| compound | symmetry | case | method | remark | ⁹¹Zr anisotropic hyperfine coupling constant b (A∥ = a + 2b) [MHz] |
|---|---|---|---|---|---|
| monoclinic zirconium dioxide | P21/c | H-H pair (H_i–H_i), charge -1, spin 1/2, about C1 symmetry, nucleus: Zr with 7 O at 2.08 to 2.26 Å, 3.24 Å from the atom with the most spin | DD-PBE0 on HSE06 geometries | hardly checked against measurements for such a metal; this charge is never the stable one; the orbital term is left out, and may be large; the isotropic part lacks core polarization | -5.29 |